DFT results

* first transition state of OH⁻-induced aqueous scission of the Si-Si bond in Si(OH)3-SiH2F, a silicon cluster model, 3 further explicit waters, etchant at 1 mol/L, associative path; at this point: Si-O forms and H transfer: ωB97M-V/SMD//B3LYP-D4 WBI(Si–Si_leaving) 0.86, partial charge on the central Si from IAO population analysis 1.51 e, IAO atomic charge on the departing Si atom 0.81 e, Wiberg index of the developing Si···O bond 0.16
* the first transition state in the aqueous cleavage of the Si-Si bond of SiH(SiH3)2-SiH3 (a cluster model of silicon) by OH⁻, 1 further explicit water, etchant at 1 mol/L, associative path; at this point: Si-O forms: ωB97M-V/SMD//B3LYP-D4 WBI(Si–Si_leaving) 0.98, partial charge on the central Si from IAO population analysis 0.14 e, IAO atomic charge on the departing Si atom 0.40 e, Wiberg index of the developing Si···O bond 0.17
* intermediate in the aqueous oxidation of the Si-Si bond of SiH2-SiH2 in the ring SiH2(SiH2)5 (a cluster model of amorphous silicon) by H2O2, 3 further explicit waters, etchant at 1 mol/L, multistep oxidation; at this point: adduct: ωB97M-V/SMD//B3LYP-D4 WBI(Si–Si_leaving) 0.93, partial charge on the central Si from IAO population analysis 0.46 e, IAO atomic charge on the departing Si atom 0.15 e, WBI of the newly formed Si–O bond 0.31
* TS1 for aqueous H2O2 oxidation of the Si-Si bond in the silicon cluster SiF3-SiH2SiH3, 3 further explicit waters, etchant at 1 mol/L, multistep oxidation; at this point: Si-O forms: ωB97M-V/SMD//B3LYP-D4 WBI(Si–Si_leaving) 0.91, partial charge on the central Si from IAO population analysis 1.65 e, IAO atomic charge on the departing Si atom 0.14 e, Wiberg index of the developing Si···O bond 0.23
* TS-2 of aqueous OH⁻ attack cleaving the Si–Si bond in Si(SiH3)F2-SiH3, a silicon cluster model, 1 further explicit water, etchant at 1 mol/L, associative path; at this point: Si-Si breaks and H transfer: ωB97M-V/SMD//B3LYP-D4 WBI(Si–Si_leaving) 0.14, partial charge on the central Si from IAO population analysis 1.59 e, IAO atomic charge on the departing Si atom -0.28 e
* the first transition state in the aqueous oxidation of the Si-Si bond of SiF3-Si(GeH3)3 (a cluster model of SiGe) by H2O2, 3 further explicit waters, etchant at 1 mol/L, multistep oxidation; at this point: Si-O forms and H transfer: ωB97M-V/SMD//B3LYP-D4 WBI(Si–Si_leaving) 0.88, partial charge on the central Si from IAO population analysis 1.67 e, IAO atomic charge on the departing Si atom -0.13 e, Wiberg index of the developing Si···O bond 0.41
* second transition state in the aqueous oxidation of the Si-Si bond of SiF3-SiH2BH3⁻ (a cluster model of boron-doped silicon) by HO2⁻, 3 further explicit waters, etchant at 1 mol/L, multistep oxidation; at this point: Si-O forms, Si-Si breaks, O-O breaks and H transfer: ωB97M-V/SMD//B3LYP-D4 (remark: continuum solvation is poor at so high a charge) WBI(Si–Si_leaving) 0.68, partial charge on the central Si from IAO population analysis 1.69 e, IAO atomic charge on the departing Si atom 0.31 e
* intermediate of HO2⁻-mediated oxidation of the Si–Si bond of Si(SiH3)(OH)2–SiH3, a cluster model of silicon, in water, 2 further explicit waters, etchant at 1 mol/L, multistep oxidation; at this point: adduct: ωB97M-V/SMD//B3LYP-D4 WBI(Si–Si_leaving) 0.89, partial charge on the central Si from IAO population analysis 1.12 e, IAO atomic charge on the departing Si atom 0.28 e
* first intermediate in the aqueous cleavage of the Si-Si bond of SiH(SiH3)2-SiH3 (a cluster model of silicon) by F⁻, 1 further explicit water, etchant at 1 mol/L, associative path; at this point: adduct: ωB97M-V/SMD//B3LYP-D4 WBI(Si–Si_leaving) 0.97, partial charge on the central Si from IAO population analysis 0.37 e, IAO atomic charge on the departing Si atom 0.34 e, WBI of the newly formed Si–F bond 0.28
* the second transition state in the aqueous oxidation of the Si-Si bond of SiF3-SiH2SiH3 (a cluster model of silicon) by H2O2, 3 further explicit waters, etchant at 1 mol/L, multistep oxidation; at this point: H transfer: ωB97M-V/SMD//B3LYP-D4 WBI(Si–Si_leaving) 0.90, partial charge on the central Si from IAO population analysis 1.65 e, IAO atomic charge on the departing Si atom 0.12 e
* second transition state in the aqueous oxidation of the Si-Si bond of SiF3-SiH3 (a cluster model of silicon) by H2O2 with NH3, 3 further explicit waters, etchant at 1 mol/L, its parts already together, multistep oxidation; at this point: H transfer: ωB97M-V/SMD//B3LYP-D4 WBI(Si–Si_leaving) 0.88, partial charge on the central Si from IAO population analysis 1.65 e, IAO atomic charge on the departing Si atom 0.29 e
* first transition state in the aqueous oxidation of the Si-Si bond of Si(OH)2-Si on an edge of a ten-atom cage cut from silicon and capped with H, as on a (100) face (a cluster model of silicon) by H2SO5, 3 further explicit waters, etchant at 1 mol/L, its parts already together, multistep oxidation; at this point: Si-O forms and H transfer: ωB97M-V/SMD//B3LYP-D4 WBI(Si–Si_leaving) 0.89, partial charge on the central Si from IAO population analysis 1.13 e, IAO atomic charge on the departing Si atom -0.03 e, Wiberg index of the developing Si···O bond 0.26
* intermediate in the aqueous cleavage of the Si-Si bond of SiF-Si at a corner of a ten-atom cage cut from silicon and capped with H, as on a (111) face (a cluster model of silicon) by OH⁻ with N(CH3)4⁺, 3 further explicit waters, etchant at 1 mol/L, its parts already together, associative path; at this point: adduct: ωB97M-V/SMD//B3LYP-D4 WBI(Si–Si_leaving) 0.91, partial charge on the central Si from IAO population analysis 0.81 e, IAO atomic charge on the departing Si atom 0.14 e, WBI of the newly formed Si–O bond 0.66
* the first intermediate in the aqueous cleavage of the Si-Si bond of Si(OH)3-Si(SiH3)(GeH3)2 (a cluster model of SiGe) by OH⁻, 3 further explicit waters, etchant at 1 mol/L, associative path; at this point: adduct: ωB97M-V/SMD//B3LYP-D4 WBI(Si–Si_leaving) 0.79, partial charge on the central Si from IAO population analysis 1.59 e, IAO atomic charge on the departing Si atom -0.21 e
* TS1 for aqueous H2O2 oxidation of the Si-Si bond in the silicon cluster SiF3-SiH(SiH3)2, 3 further explicit waters, etchant at 1 mol/L, multistep oxidation; at this point: Si-O forms and H transfer: ωB97M-V/SMD//B3LYP-D4 WBI(Si–Si_leaving) 0.89, partial charge on the central Si from IAO population analysis 1.66 e, IAO atomic charge on the departing Si atom -0.08 e, Wiberg index of the developing Si···O bond 0.35
* first transition state in the aqueous oxidation of the Si-Si bond of SiH(OH)2-SiH3 (a cluster model of silicon) by H2O2 with HCl, 3 further explicit waters, etchant at 1 mol/L, its parts already together, multistep oxidation; at this point: Si-O forms and 2 H transfers: ωB97M-V/SMD//B3LYP-D4 WBI(Si–Si_leaving) 0.94, partial charge on the central Si from IAO population analysis 1.16 e, IAO atomic charge on the departing Si atom 0.35 e, Wiberg index of the developing Si···O bond 0.41
* intermediate in the aqueous oxidation of the Si-Si bond of Si(OH)-Si at a corner of a ten-atom cage cut from silicon and capped with H, as on a (111) face (a cluster model of silicon) by H2O2 with HCl, 3 further explicit waters, etchant at 1 mol/L, its parts already together, multistep oxidation; at this point: adduct: ωB97M-V/SMD//B3LYP-D4 WBI(Si–Si_leaving) 0.94, partial charge on the central Si from IAO population analysis 0.69 e, IAO atomic charge on the departing Si atom 0.18 e